DFT results

ZnCuMo2O8 (space group P-1), external pressure of 16 GPa
functional: PBEsol+DMFT
largest lasting moment of a d shell in the paramagnet: 0.787 μB
largest instantaneous moment of a d shell: 0.924 μB

Zr5Mn4Ru (space group P4/mmm)
functional: PBEsol+DMFT
largest lasting moment of a d shell in the paramagnet: 0.844 μB
largest instantaneous moment of a d shell: 2.101 μB
mass enhancement of the quasiparticles: 1.593

Ti2Co5NiAl4 (space group I4/mmm), +0.5% [001] uniaxial strain
functional: PBEsol+DMFT
largest lasting moment of a d shell in the paramagnet: 0.309 μB
largest instantaneous moment of a d shell: 1.590 μB
mass enhancement of the quasiparticles: 1.482

Ta4Ni (space group I4/m)
functional: PBEsol+DMFT
largest lasting moment of a d shell in the paramagnet: 0.126 μB
largest instantaneous moment of a d shell: 1.074 μB
mass enhancement of the quasiparticles: 1.091

Sc4IrNi2Zn (space group R-3m), -0.5% uniaxial strain along [1-100]
functional: PBEsol+DMFT
largest lasting moment of a d shell in the paramagnet: 0.090 μB
largest instantaneous moment of a d shell: 1.016 μB
mass enhancement of the quasiparticles: 1.144

B19 TiPt (space group Pmma)
functional: PBEsol+DMFT
largest lasting moment of a d shell in the paramagnet: 0.226 μB
largest instantaneous moment of a d shell: 1.613 μB
mass enhancement of the quasiparticles: 1.204

Sc4FeAl3 (space group P4/mmm), under biaxial strain of +0.8% in the (001) plane
functional: PBEsol+DMFT
largest lasting moment of a d shell in the paramagnet: 0.237 μB
largest instantaneous moment of a d shell: 1.696 μB
mass enhancement of the quasiparticles: 1.083

Hf3NbN4 (space group Pmmm)
functional: PBEsol+DMFT
largest lasting moment of a d shell in the paramagnet: 0.115 μB
largest instantaneous moment of a d shell: 1.611 μB
mass enhancement of the quasiparticles: 1.060

Co2NiAl (space group Fm-3m), -0.8% [111] uniaxial strain
functional: PBEsol+DMFT
largest lasting moment of a d shell in the paramagnet: 0.550 μB
largest instantaneous moment of a d shell: 1.462 μB
mass enhancement of the quasiparticles: 1.973

CaGd2NiO5 (space group Immm)
functional: PBEsol+DMFT
largest lasting moment of a d shell in the paramagnet: 1.818 μB
largest instantaneous moment of a d shell: 1.876 μB

Re3Pt12Ni (space group P4/mmm)
functional: PBEsol+DMFT
largest lasting moment of a d shell in the paramagnet: 0.569 μB
largest instantaneous moment of a d shell: 1.049 μB
mass enhancement of the quasiparticles: 1.254

V3Cr3Ge2 (space group R32)
functional: PBEsol+DMFT
largest lasting moment of a d shell in the paramagnet: 0.152 μB
largest instantaneous moment of a d shell: 1.972 μB
mass enhancement of the quasiparticles: 1.266